Simulation summary

orthorhombic ordered SrSe0.25Te0.75 (space group #65); PET-OMat-S (machine-learned potential); GH: 21.33 GPa; Young's modulus E in the Hill approximation: 52.90 GPa; VRH Poisson's ratio: 0.240; polycrystalline longitudinal elastic wave velocity vl: 3.664 km/s; isotropic aggregate VS: 2.144 km/s; θD from elastic constants: 213.7 K